Simulation summary

At the r2SCAN+rVV10 level, MgHg2CdTe4 (I-42m, #121) shows a formation energy of -0.5 eV/atom.
At the derived from HSE06, and from the study of doping limits (r2SCAN+rVV10, against HSE06's band edges) level, Mg10Sb2Te7 (Imm2, #44) shows an energy difference between the n-type and p-type doping limits of 1.00 eV.
According to PBEsol, a (0001)-oriented surface of NaHf2N3 (P-3m1, #164) has an ionisation energy of 1.4 eV.
According to r2SCAN, Y4Ga2N (I4/mmm, #139) has a total magnetic moment per atom of 0.0 Bohr magnetons per atom.
At the r2SCAN level, TiBeSi (P63/mmc, #194) shows a formation energy of -0.5 eV/atom.
According to DD-RSH-CAM with spin-orbit coupling, ordered Mg0.75Zn0.25Te (P-43m, #215) has a computed bandgap of 3.2 eV.
According to r2SCAN+rVV10, a (001)-oriented surface of L10 PdAg has a surface energy of 1.7 J m-2.
According to r2SCAN, a (10-14)-oriented surface of CaSi(BO3)2 (R-3, #148) has a surface energy of 0.8 J m-2.